First-principles data

At the r2SCAN level, orthorhombic TiMo (Cmme) shows a density of states within about 0.2 eV of the Fermi level of 1.257 states/eV per atom.
According to PBE+D3(BJ), trigonal TiPt2Se6 (P-3m1) ([1-100] axis strained uniaxially by +2.4%) has a mean transverse strain of -0.802 %.
According to PBEsol, Re2O4Cl5 (P1) (-0.75% biaxial strain in the (001) plane) has a magnetic moment of 0.09 μB per atom.
At the PBE level, monoclinic Li4RuIrO6 (C2) (biaxially strained by +2.4% in the (010) plane) shows a volume of 9.5 Å³ per atom.